Simulation summary

formula  space group  case  theory  remark  result  measured
Al1 Se8 W4  F4̄3m, no. 216  (001) slab, 5.1 Å thin film  HSE03  -  work function Φ 4.48 eV  -
O4 Sr2 Ta1  I4/mmm, no. 139  (100) slab, 10.0 Å thin film  N12  -  average DOS within approximately ±0.2 eV of the Fermi level 0.383 states/eV per atom  -
Al2 Co3 Ti5  P4/mmm, no. 123  (101) slab, 11.3 Å thin film  PBEsol  -  surface energy γ 2.37 J/m^2  -
Fe1 Sb5 Zr10  C2, no. 5  substitutional scandium on the zirconium site (ScZr) (6-fold site), sublattice concentration 1/20  optPBE-vdW  doubtful  total magnetic moment per cell 2.829 μ_B  -
Pd3 Se2  R32, no. 155  (0001) slab, 7.8 Å thin film  HSE06  -  average DOS within approximately ±0.2 eV of the Fermi level 0.729 states/eV per atom  -
Al1 Pt5 Zn2  Pbam, no. 55  (100) slab, 5.4 Å thin film  PET-OMat-S (machine-learned potential)  -  surface energy γ 1.62 J/m^2  -
Ga1 Ge1 Na1 S4  I4̄, no. 82  substitutional silicon on the germanium site (SiGe), sublattice concentration 1/4  PBEsol  -  substitution energy E_sub -1.02 eV  -
Ni1 Ti2 W1  P4/mmm, no. 123  (110) slab, 8.8 Å thin film  r2SCAN+rVV10  -  average DOS within approximately ±0.2 eV of the Fermi level 1.139 states/eV per atom  -
ScCuIn  P31m  neutral In-on-Sc antisite, 27-atom cell  HSE03  -  average DOS within approximately ±0.4 eV of the Fermi level 0.362 states/eV per atom  -
In1 N2 Sc1  P4̄m2, no. 115  neutral scandium vacancy (VSc), supercell size: 32 atoms  r²SCAN  -  mean radial displacement of the defect's first coordination shell (positive outward) 0.273 angstrom; largest atomic shift in the host crystal 0.277 angstrom  -
Bi2 Mn1 Sc6  P6̄2m, no. 189  -  HSE12s  -  average DOS within approximately ±0.4 eV of the Fermi level 0.599 states/eV per atom  -
Cd1 K4 Pb1 Sn1 Zn1  Cm, no. 8  -  PBEsol  -  cell volume per atom 35.9 Å³ per atom  -
Zr4NiZn3  P4/mmm  Hg substituting for Zn (site 2 of 2), 1 in 12  r²SCAN  -  average DOS within approximately ±0.4 eV of the Fermi level 0.770 states/eV per atom  -
In1 Se1  -  (001)-oriented film, slab thickness of about 9 Å  LDA  -  average DOS within approximately ±0.2 eV of the Fermi level 0.384 states/eV per atom  -
Cu2 In2 S1 Se4 Zn1  Cm, no. 8  -  HSE06  -  computed energy band gap 0.78 eV  -
Ag3 Al7  -  (110)-oriented film, approximately 12 Å thick, {551} in cubic notation, with cobalt replacing the outermost aluminum  HSE06  -  net spin moment 0.20 μB per atom  -
Ag4 Si1  P4̄2₁c, no. 114  (001) slab, 8.6 Å thin film  HSEsol  -  average DOS within approximately ±0.2 eV of the Fermi level 0.245 states/eV per atom  -
HfZr2Cr2N5  C2/m  -  r2SCAN-L  -  average DOS within approximately ±0.4 eV of the Fermi level 0.353 states/eV per atom; spin polarisation near the Fermi level 6.30 %; largest on-site spin moment 2.651 μ_B  -
Mg4FeRh5  P4/mmm  (101) surface, 9.0 Å film  HSE06  -  work function Φ 3.66 eV  -
Co1 La1 Ni1 P2  I4̄m2, no. 119  -  HSE06  -  average DOS within approximately ±0.2 eV of the Fermi level 0.367 states/eV per atom; spin polarisation near the Fermi level -9.82 %; largest on-site spin moment 1.592 μ_B  -
Br6 Li1 Rb2 Rh1  P3̄m1, no. 164  (112̄0) slab, 7.3 Å thin film  HISS  -  computed lowest direct bandgap 3.887 eV  -
Ag3 Al5  P4/mmm, no. 123  (110) slab, 4.0 Å thin film  r²SCAN  -  average nearest-neighbour interatomic distance 2.783 angstrom; film thickness (nucleus to nucleus) 2.066 angstrom; minimum nearest-neighbour distance 2.760 angstrom  -
Sn7Ge6Si3  Pm  neutral Ge-on-Si antisite (site 1 of 3), 32-atom cell  PBEsol  -  computed occupied-unoccupied gap 0.000 eV  -
Br1 H1 O1 Rb2  P2₁/m, no. 11  (010) slab, 4.4 Å thin film  HISS  -  E_vac − E_VBM 6.44 eV  -
Sc2 Zn2 Zr3  R3m, no. 160  -  HSE06  doubtful: the average over energy may be far from the value at the Fermi level itself, and can even change the other way  average DOS within approximately ±0.2 eV of the Fermi level 0.342 states/eV per atom  -
Cd5 Pb1 S3 Se3  Cm, no. 8  neutral selenium vacancy (VSe) (site 3 of 3), relative to the pure elements, supercell of 36 atoms  r²SCAN  -  energy of formation 2.62 eV  -
Ge2 Mn3  R3̄m, no. 166  -  r²SCAN  doubtful  cell volume per atom 14.8 Å³ per atom  -
γ′-GaSe  -  freestanding sheet, layer number N = 1  PBEsol+D3(BJ)  -  computed lowest direct bandgap 1.914 eV  bulk GaSe (ε, P-6m2): smallest direct gap = 2.03 eV (single crystal, 300 K, from excitonic lineshape fit to absorption edge, E perpendicular to c, optical absorption)
Au1 Sn3  C2, no. 5  neutral gold vacancy (VAu) (site 2 of 3), supercell size: 32 atoms  HISS  -  average DOS within approximately ±0.4 eV of the Fermi level 0.367 states/eV per atom  -
Ga1 In5 P6  C222, no. 21  neutral indium vacancy (VIn) (site 3 of 3), supercell size: 24 atoms  LDA  -  computed largest energy gap near the Fermi level 0.520 eV; computed occupied-unoccupied gap 0.000 eV  -
Ir3 Sc4  R3̄m, no. 166  -  r2SCAN+SOC  -  average DOS within approximately ±0.4 eV of the Fermi level 0.489 states/eV per atom  -
Co1 Ge1 Sn1  F4̄3m, no. 216  (110) slab, 14.5 Å thin film  r²SCAN  -  average nearest-neighbour interatomic distance 2.514 angstrom; film thickness (nucleus to nucleus) 12.87 angstrom; minimum nearest-neighbour distance 2.397 angstrom  -